{"compound": "CoNi2Zn", "space_group": "P4/mmm", "system": "(110) surface, 7.1 Å film", "method": "optPBE-vdW", "WF [eV]": 4.9}
{"compound": "Pd4Ag5", "space_group": "I4/mmm", "system": "(001) face, 6.0 Å film", "method": "DFT (LDA)", "remark": "doubtful: the k-mesh, or the interpolation on it, may be too coarse", "WF [eV]": 5.1}
{"compound": "Au6In3Sb2", "space_group": "P21/c", "system": "(001) face, 4.9 Å film", "method": "HISS", "remark": "doubtful: the cells may differ in a second way, such as a distortion that only some of them made, so their differences needn't come from the stated change", "WF [eV]": 4.5}
{"compound": "WO2", "space_group": "Fm-3m", "system": "(110) surface, 8.6 Å film", "method": "r²SCAN+rVV10", "WF [eV]": 4.2, "expt.": "WO2 (P21/c): work function 4.95 eV"}
{"compound": "TiIrGe", "space_group": "Pnma", "system": "(010) surface, 3.9 Å film", "method": "DFT-HSE06", "WF [eV]": 4.5}
{"compound": "Cu2In2Sb", "space_group": "C2/m", "system": "(100) face, 8.6 Å film", "method": "TASK", "WF [eV]": 3.9}
{"compound": "TaNbVW", "system": "film with its surfaces parallel to the (110) planes, about 11 Å thick, with Hf for the outermost Nb", "method": "DFT-r2SCAN", "WF [eV]": 4.6}
{"compound": "Nb3Cr", "space_group": "Fm-3m", "system": "(110) face, 6.7 Å film", "method": "DFT-PBEsol", "WF [eV]": 4.7}
{"compound": "ScAuAg", "system": "(110) film, about 7 Å thick, with Cd for the outermost Ag", "method": "GAM", "WF [eV]": 4.1}
{"compound": "Hf4FePt", "space_group": "P4/mcc", "system": "(101) face, 8.3 Å film", "method": "BLYP", "WF [eV]": 3.5}
{"compound": "SrLa2Cu6", "system": "film with its surfaces parallel to the (10-10) planes, about 13 Å thick ({11-20} on the underlying hexagonal axes), with Ag for the outermost Cu", "method": "DFT-r2SCAN", "WF [eV]": 3.6}
{"compound": "CoNi2Sn4", "space_group": "C2/m", "system": "(110) face, 7.6 Å film", "method": "DFT-PBEsol", "WF [eV]": 4.5}
{"compound": "YCuBC", "space_group": "P4/nmm", "system": "(100) face, 7.1 Å film", "method": "OFR2", "WF [eV]": 3.4}
{"compound": "TaW6", "space_group": "R-3", "system": "(10-10) face, 10.3 Å film", "method": "r²SCAN+D3(BJ)", "WF [eV]": 4.6}
{"compound": "TaNb2", "space_group": "Cmmm", "system": "(010) face, 13.9 Å film", "method": "DFT-HSE06", "WF [eV]": 4.8}
{"compound": "AsP3", "space_group": "Pm", "system": "two-dimensional crystal, 4 layers", "method": "r²SCAN+D3(BJ)", "remark": "doubtful", "WF [eV]": 4.2}
{"compound": "Hf5RuRh4", "system": "(110) film, about 9 Å thick, with Cu for the outermost Rh", "method": "DFT-PBEsol", "WF [eV]": 4.0}
{"compound": "Sc2RuZn4", "space_group": "P4/nmm", "system": "(100) surface, 16.7 Å film", "method": "r²SCAN+SOC", "WF [eV]": 4.1}
{"compound": "TiVCoAl", "system": "film with its surfaces parallel to the (110) planes, about 8 Å thick, with Ga for the outermost Al", "method": "DFT-PBEsol", "WF [eV]": 4.5}
{"compound": "Ta2W3Mo2", "space_group": "R-3m", "system": "(0001) face, 12.9 Å film", "method": "DFT-PBEsol", "WF [eV]": 4.2}
{"compound": "ZrPtIn", "space_group": "F-43m", "system": "(110) face, 11.2 Å film", "method": "SG4", "WF [eV]": 3.9}
{"compound": "Ag3Cu", "system": "film with its surfaces parallel to the (0001) planes, about 9 Å thick, with Mg for the outermost Ag", "method": "DFT-r2SCAN", "WF [eV]": 4.2}
{"compound": "CaAg2Sn", "space_group": "Pmmn", "system": "(100) face, 12.2 Å film", "method": "v2-sregTM", "WF [eV]": 3.8}
{"compound": "Sc4TiAs5", "system": "film with its surfaces parallel to the (100) planes, about 8 Å thick ({310} on the underlying cubic axes), with Lu for the outermost Sc", "method": "HSE12s", "WF [eV]": 3.9}